compound	space group	functional	remark	conduction-band effective mass [m₀]
C3H3IN2O3	P21/m	r²SCAN+D3(BJ)	doubtful	6.82